Calculated properties

| compound | space group | theory | energy of formation [eV per atom] |
|---|---|---|---|
| RbPbCuCl5 | C2/c, No. 15 | r2SCAN+U+rVV10 | -1.30 |